Task: estimate the HLE17 result for CaAsO3 (R-3) (remark: doubtful).
Answer: harmonic mean of the directional hole effective masses 1.250 mₑ

Q: What does PET-OMAD-S+D3(BJ) (machine-learned potential) give for bcc Ar (Im-3m) (at 4 GPa)?
A: The V/N is 25.2 Å³ per atom.

Task: estimate the optPBE-vdW result for Ta5Sc (P-62m) (at 1 GPa).
Answer: DOS near EF (about ±0.2 eV) 1.324 states/eV per atom and enthalpy with the Cm phase taken as zero 58.51 meV per atom

Q: What does r2SCAN give for Pd5PtAs (P4/mmm) (biaxially strained by -1.5% in the (001) plane)?
A: The (001) out-of-plane strain is 1.911 %.

Q: What does HSE06 give for Hg4PbS5 (I-4m2)?
A: The formation energy from the elements is -0.22 eV/atom.

Q: What does r2SCAN give for CdTiO3 (Pnma) (+1.6% uniaxial strain along [001], other dimensions held)?
A: The mean NN distance is 2.038 angstrom, the shortest center-to-vertex distance in the Ti coordination polyhedron is 1.976 angstrom and the distance from titanium to the furthest atom in its first coordination sphere is 1.988 angstrom.

Task: estimate the LDA result for Pb4Ge3Sn (Amm2) (at 1 GPa).
Answer: V/N 31.1 Å³ per atom

Q: What does r2SCAN give for In5IrHf (P4/mmm)?
A: The DOS near EF (about ±0.2 eV) is 0.409 states/eV per atom.

Q: What does optPBE-vdW give for SnGa3Zn4Sr2 (P-4m2)?
A: The DOS near EF (about ±0.2 eV) is 0.359 states/eV per atom.

Task: estimate the SOGGA result for FeMnNb (Imma) (+1% strain applied along the [100] axis).
Answer: DOS near EF (about ±0.2 eV) 1.312 states/eV per atom

Q: What does PBEsol give for MgGeP2 (Amm2)?
A: The V/N is 22.3 Å³ per atom.

Q: What does PBEsol give for Ca3PbSe4 (Imma)?
A: The relative energy E_rel (reference: P4/mmm ordering) is 0.795 meV per atom and the harmonic mean of the directional hole effective masses is 0.179 mₑ.